* Ta5Nb in P-3m1, -1.5% uniaxial strain along [0001]: vdW-DF3-opt1 D(E) averaged from about 0.2 eV below to about 0.2 eV above EF 1.320 states/eV per atom
* In₄NSb₃ in R3m, rhombohedral, under 3 GPa: GAM D(E) averaged from about 0.2 eV below to about 0.2 eV above EF 0.179 states/eV per atom
* Al₂Mn₂Ba in I4/mmm, tetragonal: PBEsol D(E) averaged from about 0.2 eV below to about 0.2 eV above EF 1.317 states/eV per atom, max. atomic spin moment ms 3.358 Bohr magnetons
* In₂Ir in Fm3̄m, cubic: HSE06 D(E) averaged from about 0.2 eV below to about 0.2 eV above EF 0.401 states/eV per atom, avg. Fermi velocity vF 10.37 10⁵ m/s
* ScP in P6₃/mmc, hexagonal, initially wurtzite: SOGGA D(E) averaged from about 0.2 eV below to about 0.2 eV above EF 0.075 states/eV per atom, ΔE relative to the NiAs-type structure 179.1 meV atom⁻¹
* Hf2Ir2Co2GaAl in P-4m2: PBEsol D(E) averaged from about 0.2 eV below to about 0.2 eV above EF 0.379 states/eV per atom, degree of spin polarisation around EF 48.63 %, max. atomic spin moment ms 0.903 Bohr magnetons
* CaBe2Ge2-type Co₂UP₂: HISS D(E) averaged from about 0.2 eV below to about 0.2 eV above EF 0.210 states/eV per atom, degree of spin polarisation around EF 13.99 %, max. atomic spin moment ms 1.855 Bohr magnetons
* V₃CP in Cmcm, orthorhombic, ε_biax = +1% in the (001) plane: PBEsol D(E) averaged from about 0.2 eV below to about 0.2 eV above EF 0.739 states/eV per atom, strain energy per atom 2.150 meV atom⁻¹, direction-averaged in-plane stress σip (positive for tension) 3.339 GPa